First-principles data

antiferroelectric orthorhombic PbHfO3
functional: DD-r²SCANH with spin-orbit coupling
excess of the least direct gap over the band gap by DD-r2SCANH: 0.00 eV

Ir1 Sb1 Te1 (P2_13, #198)
functional: DD-r²SCANH with spin-orbit coupling
excess of the least direct gap over the band gap by DD-r2SCANH: 0.33 eV

Ga3 In1 Lu2 O9 (P6_3cm, #185)
functional: DD-r²SCANH with spin-orbit coupling
excess of the least direct gap over the band gap by DD-r2SCANH: 0.00 eV

B3 Ca4 La1 O10 (Cm, #8)
functional: DD-r²SCANH with spin-orbit coupling
excess of the least direct gap over the band gap by DD-r2SCANH: 0.00 eV

PbBeGeO4 (Cm)
functional: DD-r²SCANH with spin-orbit coupling
excess of the least direct gap over the band gap by DD-r2SCANH: 0.07 eV

KAsSe2 (P-1)
functional: DD-r²SCANH with spin-orbit coupling
excess of the least direct gap over the band gap by DD-r2SCANH: 0.21 eV

H1 Rb1 S1 (P2_1/m, #11)
functional: DD-r²SCANH with spin-orbit coupling
excess of the least direct gap over the band gap by DD-r2SCANH: 0.00 eV

Cu2ZnGeO4 (Pmn21)
functional: DD-r²SCANH with spin-orbit coupling
excess of the least direct gap over the band gap by DD-r2SCANH: 0.14 eV

Br1 H1 Sr1 (P4/nmm, #129)
functional: DD-r²SCANH with spin-orbit coupling
excess of the least direct gap over the band gap by DD-r2SCANH: 0.00 eV

Cd1 P4 (P2_1/c, #14)
functional: DD-r²SCANH with spin-orbit coupling
excess of the least direct gap over the band gap by DD-r2SCANH: 0.19 eV

Cs2 Li1 P1 S4 (Imm2, #44)
functional: DD-r²SCANH with spin-orbit coupling
excess of the least direct gap over the band gap by DD-r2SCANH: 0.00 eV

S6 Ti2 Zr1 (P-31m, #162)
functional: DD-r²SCANH with spin-orbit coupling
excess of the least direct gap over the band gap by DD-r2SCANH: 0.38 eV

C2 N2 S2 Sr1 (C2/c, #15)
functional: DD-r²SCANH with spin-orbit coupling
excess of the least direct gap over the band gap by DD-r2SCANH: 0.08 eV

Au2 O4 S1 (C222, #21)
functional: DD-r²SCANH with spin-orbit coupling
excess of the least direct gap over the band gap by DD-r2SCANH: 0.03 eV

N4 W1 Zn3 (I-42m, #121)
functional: DD-r²SCANH with spin-orbit coupling
excess of the least direct gap over the band gap by DD-r2SCANH: 0.12 eV

Cu3 S4 Sb1 (P-43m, #215)
functional: DD-r²SCANH with spin-orbit coupling
excess of the least direct gap over the band gap by DD-r2SCANH: 0.05 eV

Bi1 Br3 Sr3 (Pm-3m, #221)
functional: DD-r²SCANH with spin-orbit coupling
excess of the least direct gap over the band gap by DD-r2SCANH: 0.00 eV

Cs2Pb2O3 (R3m)
functional: DD-r²SCANH with spin-orbit coupling
excess of the least direct gap over the band gap by DD-r2SCANH: 0.07 eV

monoclinic Nd2Ti2O7 (P2_1, #4)
functional: DD-r²SCANH
remark: 4f levels left out
excess of the least direct gap over the band gap by DD-r2SCANH: 0.00 eV

Au1 Cs3 O1 (P6_3/mmc, #194)
functional: DD-r²SCANH with spin-orbit coupling
excess of the least direct gap over the band gap by DD-r2SCANH: 0.00 eV

Ba1 Mo2 O8 Pb1 (I-4, #82)
functional: DD-r²SCANH with spin-orbit coupling
excess of the least direct gap over the band gap by DD-r2SCANH: 0.35 eV

Al1 Cd2 Cu1 Te4 (I-42m, #121)
functional: DD-r²SCANH with spin-orbit coupling
excess of the least direct gap over the band gap by DD-r2SCANH: 0.00 eV

Ir1 La1 S3 (Cmcm, #63)
functional: DD-r²SCANH with spin-orbit coupling
excess of the least direct gap over the band gap by DD-r2SCANH: 0.06 eV

Be2 F5 Rb1 (C2, #5)
functional: DD-r²SCANH with spin-orbit coupling
excess of the least direct gap over the band gap by DD-r2SCANH: 0.03 eV